An In atom (bonded to 5 O at 2.00 to 2.18 Å) (the higher in coupling of 2 such) in amorphous In-Ga-O with In:Ga = 2:1 (sample 8, generated by quenching, no defect introduced) was studied in DFT-r2SCAN (remark: such values missed their lab check, which had only other elements; a learned potential made the glass), where its ¹¹⁵In C_Q equals 146 MHz and its η (EFG) equals 0.84.